At the r2SCAN with a full core hole level, an O atom (neighbours Ga at 1.94 Å (which has 5 O), Ga at 1.99 Å (5 O), In at 2.24 Å (5 O), In at 2.30 Å (6 O); 1.74 Å from the defect) at an O vacancy (charge +2; the missing O was bonded to 3 Ga; nearest metals Ga at 1.7 Å, Ga at 2.1 Å, Ga at 2.7 Å, Ga at 2.7 Å and In at 3.3 Å) in melt-quenched amorphous InGaZnO$_4$ (quench rate 3 K/ps) (1 eV broadening, energy scale calibrated to ZnO's measured peak) (remark: not checked against measurements; a learned potential made the glass; includes a lasting rearrangement of the glass) shows an O K-edge XANES peak height (absolute cross section, peak 1 of 2) of 1.29 Mb and an O K-edge XANES peak height (absolute cross section, 2nd of 2 peaks) of 0.83 Mb.